Calculated properties

compound, case, functional, remark, result
polar Pca2₁ phase of Hf₀.₅Zr₀.₅O₂ with 12.5 cat.% Al and F on 6.25% of anion sites, "zero stress, single Hf₁₄Zr₁₄Al₄O₆₀F₄ SQS, homogeneous polarization switching via Pbcm, O ions crossing the cation planes", HSE06 on r2SCAN+rVV10 geometries, not checked against measurements; a more distorted form of the stress-free polar phase is lower, switching barrier 192.3 meV per formula unit
the reaction I2* → 2 I* on Al-terminated γ-TiAl(110), -, RPBE//rev-vdW-DF2, the saddle is mainly another motion than the bond's breaking, activation barrier from the adsorbed reactant 0.17 eV; energy of the transition state relative to the gas-phase reactant -0.73 eV
(213̄0)-oriented 180° domain wall in AlN with the wurtzite structure, "an IDB* broken by a kink at every 2.5 cells, which steps forward by shifting these kinks along, with both directions across the polar axis strained by +4%", r2SCAN+rVV10, -, mean bond length of Al (inside a domain) 1.927 Å; mean bond length of Al (at the wall) 1.924 Å; mean bond length of Al (at the moving wall's transition state) 1.931 Å
T-phase (P42/nmc) Hf₀.₅Zr₀.₅O₂ (101) film with 5 layers of metal ions and vacuum on both sides, "indexed on a 3.6 × 3.6 × 5.2 Å cell, Hf and Zr in alternate planes, with 1 × (3 O replaced by 2 N) on each face per 45 Å² cell", PBEsol on r2SCAN+rVV10 geometries, not checked against measurements, energy of the crystal that it was cut from relative to the bulk monoclinic (P21/c) phase 106.6 meV per cation
gas-phase ligand exchange between MoO₂F₂ and SiH₂Cl₂ to form MoO₂ClF and SiH₂ClF, -, PW6B95-D3(BJ)//ωB97X-D3(BJ), not checked against measurements, reaction enthalpy at 298 K -46.3 kJ/mol
inward transport of atomic nitrogen at the Al₃Ta (110) facet terminated by aluminum, "nitrogen at 1.4 atoms per nm², moving from its lowest energy minimum at depths up to 2.15 Å to its lowest at depths of 2.15 to 4.3 Å", r2SCAN+rVV10 on rescaled rev-vdW-DF2 geometries, not checked against measurements, overall barrier (without zero-point energy) 1.32 eV
an extra K atom in amorphous Zr2Al2O7, "charge +1, Fermi level at mid-gap, mean over cells' lowest sites", r2SCAN+rVV10 on r2SCAN geometries, not checked against measurements; a learned potential made the glass, solution energy (against bulk K) -0.95 eV; solution energy (against a free K atom) -1.87 eV
reaction Ru(CH2CHCHCH2)(PhEt)* → Ru(cyclo[C(CHCH3)CHCHCHCHCH])(CH2CHCHCH2)* + H* on Ru(0001) precovered with 1.3 PhEt per nm², "1.59 nm² cell, PhEt: ethylbenzene", rev-vdW-DF2, -, C-H distance in the transition state (breaking bond) 1.46 Å; magnitude of the transition state's imaginary frequency (rigid slab) 875 cm-1; net Bader charge on the adsorbate in the transition state -0.68 e; zero-point correction to the forward barrier -0.15 eV